{"formula": "monoclinic intermetallic Sc8CdAg3", "sg": "C2/m", "xc": "MACE-MPA-0 (machine-learned potential)", "ΔH_f [eV per atom]": -0.16}